Compound & Case & Functional & Remark & Result \\
\hline
reaction Ru(cyclo[C(C(CH3)2)CHCHC(CH3)CHCH])(tmm)* → Ru(tmm)* + cyclo[C(C(CH3)2)CHCHC(CH3)CHCH]* on Ru(0001) & tmm: trimethylenemethane & RPBE//rev-vdW-DF2 & this method puts whole depositions too far uphill & ΔE$_{rxn}$ (species adsorbed separately) -0.25 eV \\
clean Mo(110) surface & reaction MoO2Cl2 → MoO2Cl* + Cl* at a full inhibitor layer of phenol (bound by phenol → C6H5O* + ½ H2; 2.6 per nm²), supercell area of 1.54 nm² & optB88-vdW//r2SCAN+rVV10 & not checked against measurements & ΔE$_{rxn}$ (separated reactants → adsorbed products) -0.19 eV \\
amorphous SiO2 with 4.1 OH per nm² & reaction O-H* + O-SiH(NMe2)2* → (O)2SiH(NMe2)* + HNMe2 (later ligand exchange; following O-H* + SiH(NMe2)3 → O-SiH(NMe2)2* + HNMe2; the grafted Si is bonded to one O of the surface), 1.45 nm² cell & RPBE//r2SCAN+rVV10 & not checked against measurements; one patch of a glass that a learned potential made & E$_{rxn}$ to fully separated products -0.44 eV; reaction energy to the adsorbed products, before desorption -0.30 eV; ΔE$_{des}$ of the gaseous product -0.13 eV \\